First-principles data

| compound | case | functional | remark | result |
|---|---|---|---|---|
| H_O defect in an a-HfO$_2$/a-SiO$_2$ stack between TiN(001) electrodes with 1.7 surplus O/nm² | 10.9 Å from the electrode's outer plane at interface 1 (with the amorphous HfO2) and 1.3 Å from the boundary between the oxides, in the amorphous HfO2, at a site bonded to 3 Hf, 8.6×10¹³ per cm² | DFT-HSE06 | one site in one model | stable charge state for E$_F$ at the electrode Fermi level -1 e; nearest-neighbor distance of the H atom, to Hf 1.870 Å |
| Ru on Hf's site in a stack of amorphous HfO2 between Ru(0001) electrodes | 8.5 Å from the electrode's outer plane at interface 1, in the amorphous HfO2, at a site bonded to 7 O, 10.5×10¹³ per cm² | DFT-r2SCAN | one site in one model | stable charge state for E$_F$ at the electrode Fermi level -1 e; number of electrons the electrode gains from the defect, from Bader analysis -0.38; Bader charge of the Ru atom 1.50 e; nearest-neighbor distance of the Ru atom, to O 2.000 Å |
| Cl on O's site in a stack of amorphous Al2O3 between Ru(0001) electrodes | 8.4 Å from the electrode's outer plane at interface 1, in the amorphous Al2O3, at a site bonded to 3 Al, 10.5×10¹³ per cm² | DFT-r2SCAN | one site in one model; includes another atom's leaving its site | stable charge state for E$_F$ at the electrode Fermi level 1 e; number of electrons the electrode gains from the defect, from Bader analysis 0.38; Bader charge of the Cl atom -0.86 e; nearest-neighbor distance of the Cl atom, to Al 2.250 Å |